{"formula": "Mg2Cd5STe6", "sg": "Cm", "case": "+2% strain along the [010] axis, no transverse cell relaxation", "xc": "r2SCAN meta-GGA", "mean distance to the nearest neighbour [Å]": 2.742, "shortest distance from Cd to its first shell of neighbours [Å]": 2.590, "longest distance from Cd to its first shell of neighbours [Å]": 2.865}
{"formula": "Hf5MoCo4", "sg": "P4/mmm", "case": "+3% shear strain between [100] and [001]", "xc": "r2SCAN meta-GGA", "mean distance to the nearest neighbour [Å]": 2.731, "shortest distance from Hf to its first shell of neighbours [Å]": 2.704, "longest distance from Hf to its first shell of neighbours [Å]": 3.368}
{"formula": "SbGa3Se4Te2", "sg": "Cm", "case": "+1.6% uniaxial strain along [100], other dimensions held", "xc": "r2SCAN meta-GGA", "mean distance to the nearest neighbour [Å]": 2.466, "shortest distance from Ga to its first shell of neighbours [Å]": 2.381, "longest distance from Ga to its first shell of neighbours [Å]": 2.679}
{"formula": "Ca3Ag3SbP2", "sg": "P-6", "case": "using the Ca3Ag3AsP2 cell parameters", "xc": "r2SCAN meta-GGA", "mean distance to the nearest neighbour [Å]": 2.765, "mean distance from the Sb site to its 9 nearest neighbours [Å]": 2.985}
{"formula": "Sr4CdS5", "sg": "I4/m", "case": "using the Sr4PbS5 cell parameters", "xc": "HSE06 hybrid DFT", "mean distance to the nearest neighbour [Å]": 2.932, "mean distance from the Cd site to its 6 nearest neighbours [Å]": 2.925}
{"formula": "Ta2Ti3Si4", "sg": "P21/c", "case": "using the Zr2Ti3Si4 cell parameters", "xc": "r2SCAN meta-GGA", "mean distance to the nearest neighbour [Å]": 2.559, "mean distance from the Ta site to its 7 nearest neighbours [Å]": 2.814}
{"formula": "AgAu5In4Sb4", "sg": "P-1", "case": "(100) plane strained biaxially by +1.5%, remaining dimensions unchanged", "xc": "r2SCAN meta-GGA", "mean distance to the nearest neighbour [Å]": 2.774, "shortest distance from In to its first shell of neighbours [Å]": 2.801, "longest distance from In to its first shell of neighbours [Å]": 2.960}
{"formula": "scandium oxyiodide", "sg": "P2/c", "case": "using the FeOI cell parameters", "xc": "rVV10", "mean distance to the nearest neighbour [Å]": 2.297, "mean distance from the Sc site to its 4 nearest neighbours [Å]": 2.094}
{"formula": "Ti4CoCu8Al3", "sg": "P4/mmm", "case": "(001) plane strained biaxially by +1.6%, remaining dimensions unchanged", "xc": "DFT (PBEsol)", "mean distance to the nearest neighbour [Å]": 2.566, "shortest distance from Ti to its first shell of neighbours [Å]": 2.635, "longest distance from Ti to its first shell of neighbours [Å]": 3.249}
{"formula": "Mg2Ni2Al", "sg": "Immm", "case": "strained +4.5% in shear between [001] and [100]", "xc": "r2SCAN meta-GGA", "mean distance to the nearest neighbour [Å]": 2.480, "shortest distance from Al to its first shell of neighbours [Å]": 2.346, "longest distance from Al to its first shell of neighbours [Å]": 2.346}
{"formula": "MgCd2Cl6", "sg": "C2/m", "case": "using the MgZn2Cl6 cell parameters", "xc": "r2SCAN+rVV10", "mean distance to the nearest neighbour [Å]": 2.519, "mean distance from the Cd site to its 6 nearest neighbours [Å]": 2.580}
{"formula": "6R-TaS2", "sg": "R3m", "case": "+1.2% shear strain between [11-20] and [0001]", "xc": "r2SCAN+D3(BJ)", "mean distance to the nearest neighbour [Å]": 2.463, "shortest distance from Ta to its first shell of neighbours [Å]": 2.459, "longest distance from Ta to its first shell of neighbours [Å]": 2.473}
{"formula": "ordered SnCd3Se3Te0.5S0.5", "sg": "Imm2", "case": "using the Sn2Ge6Se6TeS cell parameters", "xc": "r2SCAN meta-GGA", "mean distance to the nearest neighbour [Å]": 2.822, "mean distance from the Cd site to its 6 nearest neighbours [Å]": 2.886}
{"formula": "ScMn2Al5", "sg": "I4/mmm", "case": "(001) plane strained biaxially by +1.6%, remaining dimensions unchanged", "xc": "r2SCAN meta-GGA", "mean distance to the nearest neighbour [Å]": 2.668, "shortest distance from Al to its first shell of neighbours [Å]": 2.606, "longest distance from Al to its first shell of neighbours [Å]": 2.941}
{"formula": "Mn2HgGa", "sg": "P4/mmm", "case": "using the Mn2ZnGa cell parameters", "xc": "DFT (PBEsol)", "mean distance to the nearest neighbour [Å]": 2.594, "mean distance from the Hg site to its 12 nearest neighbours [Å]": 2.623}
{"formula": "Sn2Te3", "sg": "R-3m", "case": "on the lattice of Pt2Te3", "xc": "DFT (PBEsol)", "mean distance to the nearest neighbour [Å]": 2.810, "mean distance from the Sn site to its 6 nearest neighbours [Å]": 2.813}